Calculated properties

| Compound | Space group | Functional | Magnetization M [Bohr magnetons per atom] |
|---|---|---|---|
| manganese germanium nitride | P63/mmc, No. 194 | r²SCAN | 0.72 |